zinc-blende CdS [F-43m], P on Cd's site, with the pure elements as reservoirs by r2SCAN with HSE06 band edges (remark: not checked against measurements) → formation energy with Fermi level in mid gap 2.88 eV, most stable charge with Fermi level in mid gap 1 e
La adatom on LaSi2(101) (ThSi2-type, Si-terminated), ideal bulk termination by PBEsol (remark: not checked against measurements; its lowest form is Si vacancy plus Si adatom plus La adatom; a lower form of the defect may exist; another, rearranged cut of this plane is lower; this ideal face wouldn't be stable in equilibrium) → effective formation energy (against the bulk, stoichiometric crystal at 300 °C) 0.20 eV
Li + V system (two neutral atoms in free space), best candidate found for the electronic ground state by scalar-relativistic r2SCAN → highest occupied orbital energy (0.7 Å apart) -5.12 eV, highest occupied orbital energy (0.8 Å apart) -4.90 eV, highest occupied orbital energy (0.9 Å apart) -4.74 eV, highest occupied orbital energy (1 Å apart) -4.61 eV, highest occupied orbital energy (1.1 Å apart) -4.06 eV, highest occupied orbital energy (1.2 Å apart) -3.71 eV
gas-phase reaction Mo(NtBu)2(OtBu)2 → Mo(NtBu)2(OtBu) + OtBu by a collision-limit estimate on ωB97M(2)//PBE0-D3(BJ) (remark: not checked against measurements) → log10 of an upper bound on the high-pressure rate constant in s⁻¹ (200 °C) -22.5, log10 of an upper bound on the high-pressure rate constant in s⁻¹ (300 °C) -14.7, log10 of an upper bound on the high-pressure rate constant in s⁻¹ (400 °C) -9.3
rutile GeO2 [P42/mnm], As on Ge's site, charge +1, no free-carrier scattering, 1e20 defects/cm³, averaged over directions by r2SCAN + T-matrix and Boltzmann transport (remark: this method missed its lab check on dopants that give free carriers; the defect's scattering is probably a little low; the change in the bonds probably reaches beyond the atoms calculated) → reduction of the lattice thermal conductivity at 300 K 3.7 %, added thermal resistivity at 300 K 0.73 m K/kW
wurtzite Al0.75Sc0.25N with Zr on 6.25% of the cation sites and compensating vacancies on 2.08% of the cation sites, (0001) film at -2% biaxial strain, one quasi-random Al32Sc12Zr3N48 cell, single domain by r2SCAN (remark: the same calculation in r2SCAN+rVV10 missed its lab check) → piezoelectric constant d33,f of a clamped film (along its normal) 8.66 pm/V
amorphous InGaZnO4 (cooled at 3 K/ps), Ga atom (with a share of the trapped electrons; neighbours O at 1.86, 1.91 and 1.93 Å; nearest metal In at 2.80 Å; 1.83 Å from the defect) at an O vacancy holding one H (charge -1; as H on metal; the missing O was bonded to 1 In, 1 Ga and 1 Zn; nearest metals In at 1.7 Å, Ga at 1.8 Å, Zn at 2.1 Å, Zn at 2.8 Å and Ga at 3.1 Å) by HSE06 ΔSCF on r2SCAN geometries (remark: not checked against measurements; a learned potential made the glass; metals trap two of the electrons, and in HSE06 such forms are almost never as stable as charge +1; without the cell's charged background, about 0.2 eV higher per unit of positive charge) → core-level Ga 2p binding-energy shift (relative to its element's mean in the defect-free film) -0.34 eV
an O vacancy near the interface of amorphous HfO2 on amorphous InGaZnO4, 4.1 Å into the amorphous InGaZnO4 from interface 2, at a site bonded to 1 Ga + 3 In by HSE06 (remark: one site in one model; one charge is only metastable; the glass itself may hold the carrier; the defect moves or rebonds away from this site; a nearby site is lower; a lower state of another sort isn't counted; a lower structure may be missing; this method missed its lab check) → transition level above valence band of amorphous HfO2 (+2/0) 2.44 eV, transition level below conduction band of amorphous HfO2 (+2/0) 3.11 eV